Simulation summary

substitutional Si at an inner N site in a freestanding MoSi2N4 monolayer
functional: HSE06
remark: depends on the cell's size; the same atoms are lower as another defect; such values missed their lab check
(0/+) thermodynamic transition level above the valence band edge: -0.30 eV
donor ionization energy (0/+): 2.58 eV
vacuum-aligned ε(+1/0): -6.10 eV

argutite (GeO2), nearest-neighbor Si(Ge)–Va(Ge) pair, lowest-energy configuration for each charge state
functional: HSE06
remark: not checked against measurements
(3-/2-) thermodynamic transition level above the valence band edge: 1.76 eV
pressure dependence of the (-2/-3) level above E_V, d(E_T − E_V)/dP: 9 meV/GPa
pressure coefficient of the energy separation from the (-2/-3) level up to the CBM: 44 meV/GPa

an extra Ca atom in hydrogenated amorphous carbon (a-C:H) with 36% H, mean over cells' lowest sites
functional: DD-PBE0 on r²SCAN geometries
remark: not checked against measurements; the glass is a bond-switching model; charge or spin leaves the guest in some cells
(+/2+) thermodynamic transition level above the valence band edge: 0.86 eV

rock-salt MgO, Co(Mg) center, lowest-energy configuration for each charge state
functional: DD-r²SCAN
remark: not checked against measurements
acceptor ionization energy (-/0): 6.57 eV
pressure dependence of the (0/-1) level above E_V, d(E_T − E_V)/dP: 17 meV/GPa
pressure coefficient of the energy separation from the (0/-1) level up to the CBM: 48 meV/GPa

B3 AlP, Ru(Al) center
functional: G₀W₀@r²SCAN + r²SCAN relaxation energies
remark: less sure for a partly filled d or f shell; not converged with the cell's size; not checked against measurements
(0/+) thermodynamic transition level above the valence band edge: 1.38 eV

β-Ga2O3, As(O) center, O sublattice position coordinated by 3 Ga atoms, mean separation 1.87 Å, total spin magnetization 1 μB (charge state +2), 0 μB (charge state +1), metastable state of the +2 defect
functional: HISS
remark: one charge is never the lowest (negative U); this method missed its lab check
(+/2+) thermodynamic transition level above the valence band edge: 1.73 eV
(+/2+) thermodynamic transition level below the conduction band edge: 3.67 eV

ferroelectric orthorhombic ZrO2, Mn(Zr) center
functional: r²SCAN with HSE06 band edges
remark: less sure for a partly filled d or f shell; the host's gap may be too narrow; this method missed its lab check
acceptor ionization energy (-/0): 2.29 eV
(-/0) thermodynamic transition level below the conduction band edge: 3.20 eV
(2-/-) thermodynamic transition level above the valence band edge: 2.99 eV
(2-/-) thermodynamic transition level below the conduction band edge: 2.51 eV

Li interstitial inside the layer of free-standing monolayer 2H-MoTe2
functional: r²SCAN+rVV10 + SOC
remark: such values missed their lab check
(2-/-) thermodynamic transition level above the valence band edge: 1.53 eV
(2-/-) thermodynamic transition level below the conduction band edge: -0.50 eV
vacuum-aligned ε(-1/-2): -3.41 eV

zinc-blende GeSi (F-43m), Be on Ge's site
functional: DD-RSH-CAM
remark: may be too deep
(2-/-) thermodynamic transition level above the valence band edge: 0.45 eV
(2-/-) thermodynamic transition level below the conduction band edge: 0.56 eV

wurtzite InN, Na(In) center
functional: HSE06
remark: an unsure finite-size correction; this method missed its lab check
acceptor ionization energy (-/0): 0.56 eV
(-/0) thermodynamic transition level below the conduction band edge: 0.12 eV

m-HfO2, Pd(Hf) center
functional: G₀W₀@r²SCAN + r²SCAN relaxation energies
remark: less sure for a partly filled d or f shell; a charge may not be stable; the host's gap may be too narrow; not converged with the cell's size; not checked against measurements
acceptor ionization energy (-/0): 2.44 eV
(2-/-) thermodynamic transition level above the valence band edge: 2.60 eV

Mg substitutional at the Mo site of freestanding single-layer 2H-MoS2
functional: HSE06
remark: such values missed their lab check
(0/+) thermodynamic transition level above the valence band edge: 0.17 eV
donor ionization energy (0/+): 2.05 eV
vacuum-aligned ε(+1/0): -6.20 eV
acceptor ionization energy (-/0): 1.10 eV
(-/0) thermodynamic transition level below the conduction band edge: 1.12 eV
vacuum-aligned ε(0/-1): -5.27 eV

bixbyite In2O3, nearest-neighbor N(O)–Va(In) pair, lowest-energy configuration for each charge state
functional: HSE06
remark: its two charges lie on unlike sites or axes; not checked against measurements
(2+/4+) thermodynamic transition level above the valence band edge: 0.99 eV

F_ad on free-standing puckered single-layer GeS
functional: HSE06
remark: one charge is never the lowest in HSE06 (negative U); such values missed their lab check
(0/+) thermodynamic transition level above the valence band edge: 1.34 eV
donor ionization energy (0/+): 1.12 eV
vacuum-aligned ε(+1/0): -4.25 eV
acceptor ionization energy (-/0): 0.90 eV
(-/0) thermodynamic transition level below the conduction band edge: 1.55 eV
vacuum-aligned ε(0/-1): -4.69 eV

zinc-blende BP (F-43m), Ge on P's site
functional: r²SCAN with HSE06 band edges
remark: may be too deep; only probably shallow; this method missed its lab check
acceptor ionization energy (-/0): 0.25 eV
(-/0) thermodynamic transition level below the conduction band edge: 1.71 eV

wurtzite GaN (P6_3mc, no. 186), Au(i) center, lowest-energy configuration for each charge state
functional: DD-r²SCAN
remark: not checked against measurements
(+/2+) thermodynamic transition level above the valence band edge: 0.30 eV
pressure dependence of the (+2/+1) level above E_V, d(E_T − E_V)/dP: -10 meV/GPa
pressure coefficient of the energy separation from the (+2/+1) level up to the CBM: 48 meV/GPa

Si-I, Mo(i) center
functional: DD-RSH-CAM
remark: a lower state may be missing; less sure for a partly filled d or f shell; this method missed its lab check
(0/+) thermodynamic transition level above the valence band edge: 0.30 eV
donor ionization energy (0/+): 0.79 eV
experiment: Si (Fd-3m): defect level above the valence band = 0.28 eV (for Mo, donor, interstitial, activation energy), defect level above the valence band = 0.28 eV (for Mo, donor, interstitial)

In3AlAs4 (P-43m, no. 215), Hf(Al) center, ordered phase of the alloy
functional: HSE06 + a hydrogenic model with r²SCAN's band mass
remark: spin-orbit coupling matters here, and is left out; less sure for a partly filled d or f shell; this method missed its lab check
(0/+) thermodynamic transition level above the valence band edge: 1.04 eV
donor ionization energy (0/+): 0.00 eV

beta-Si3N4 (P63/m), vacancy of N next to a vacancy of Si, on the N site with 3 Si neighbours at a mean 1.73 Å, net spin 1 μB at charge 0 and 0 μB at charge -1, in a metastable form at charge -1
functional: HISS
remark: this method missed its lab check
acceptor ionization energy (-/0): 2.21 eV
(-/0) thermodynamic transition level below the conduction band edge: 4.42 eV

2H-WS2 (P6_3/mmc, no. 194), Ag(W) center
functional: DD-RSH-CAM
remark: less sure for a partly filled d or f shell; a lower state may be missing
(2-/-) thermodynamic transition level above the valence band edge: 1.19 eV
(2-/-) thermodynamic transition level below the conduction band edge: 0.42 eV

V_S–V_S vacancy pair (adjacent sites, same plane) in free-standing puckered ML SnS
functional: r²SCAN+rVV10 + SOC
remark: the same atoms are lower as another defect; an unsure charge correction; such values missed their lab check
(0/2+) thermodynamic transition level above the valence band edge: 0.52 eV
(0/2+) thermodynamic transition level below the conduction band edge: 1.27 eV
vacuum-aligned ε(+2/0): -4.44 eV

HfZrO4 (P-1), Al on Zr's site, an ordered alloy
functional: DD-RSH-CAM
remark: this method missed its lab check
(-/+) thermodynamic transition level above the valence band edge: 2.02 eV
(-/+) thermodynamic transition level below the conduction band edge: 4.49 eV

Mo_i in a-SiN:H ([H] = 20 at.%), cell average, taking the minimum-energy configuration from each cell
functional: HSE06 on r²SCAN geometries
remark: not checked against measurements; the glass is a bond-switching model; the guest binds to a flaw of the glass in some cells
(2+/3+) thermodynamic transition level above the valence band edge: 1.32 eV

interstitial Ge in organosilicate glass (SiCOH) with a CH3/Si ratio of 2/3, cell average, taking the minimum-energy configuration from each cell
functional: HSE06 on r²SCAN geometries
remark: not checked against measurements; the glass is a bond-switching model
(+/2+) thermodynamic transition level above the valence band edge: 2.40 eV
(0/+) thermodynamic transition level above the valence band edge: 2.45 eV